First-principles data

With r2SCAN+rVV10, we obtain for neutral W on the Ti site (next to 3 Ti, 12 W and 1 Zr) in trigonal ordered Hf0.25Zr0.25Ti0.5W2 (P3m1, trigonal) (36-atom supercell, referenced to the pure elements) a defect formation energy of 1.11 eV.

Calculations on neutral interstitial Sn in monoclinic ordered Sn1.5GeSi0.5N4 (Pm, monoclinic) (28-atom supercell, referenced to the pure elements) with MS2 (remark: doubtful: it includes the strain energy of another functional's geometry) yield a defect formation energy of 2.33 eV.

Calculations on neutral Sn on the Ge site (next to 1 Ge and 3 Sn) in trigonal ordered Sn0.5Ge0.25Si0.25 (P3m1, trigonal) (32-atom supercell, referenced to the pure elements) with r2SCAN yield a defect formation energy of 0.27 eV.

With MACE-MPA-0 (machine-learned potential), we obtain for a neutral Al vacancy in ZnAl2O4 spinel (Fd-3m, cubic) (28-atom supercell, referenced to the pure elements) a defect formation energy of 11.52 eV.

Calculations on a neutral F vacancy (next to 4 Cs and 2 K) in tetragonal ordered Cs0.5K0.5F (P4/mmm, tetragonal) (32-atom supercell, referenced to the pure elements) with vdW-DF2 (remark: doubtful: it includes the strain energy of another functional's geometry) yield a defect formation energy of 7.05 eV.

Calculations on neutral Se on the Te site in orthorhombic Sn3Se2Te (Immm, orthorhombic) (30-atom supercell, referenced to the pure elements) with PBE yield a defect formation energy of -0.36 eV.

With PBE, we obtain for a neutral Te vacancy in trigonal HfMoS3Te (P3m1, trigonal) (24-atom supercell, referenced to the pure elements) (remark: doubtful: it includes the strain energy of another functional's geometry) a defect formation energy of 2.23 eV.

With MACE-MPA-0+D3(BJ) (machine-learned potential), we obtain for a neutral O vacancy in tetragonal SiO2 (I41/amd, tetragonal) (silicon-rich, 30 atoms/cell) a defect formation energy of 3.72 eV.

Calculations on a neutral H interstitial in SnSi11 (R3) (24-atom cell, Si-rich) with r2SCAN yield a defect formation energy of 1.66 eV.

With LAK, we obtain for neutral Se on the Ta site in hexagonal TaMoS2Se2 (P-6m2, hexagonal) (24-atom supercell, referenced to the pure elements) (remark: doubtful: it includes the strain energy of another functional's geometry) a defect formation energy of 5.57 eV.

With MACE-MPA-0 (machine-learned potential), we obtain for neutral S on the Ga site (site 3 of 4) in trigonal ordered GaTe0.25Se0.5S0.25 (P3m1, trigonal) (32-atom supercell, referenced to the pure elements) (remark: doubtful: it includes the strain energy of another functional's geometry) a defect formation energy of 2.55 eV.

Calculations on a neutral Zn vacancy in ZnO (F-43m) (32-atom cell, O-rich) with PBE yield a defect formation energy of 2.42 eV.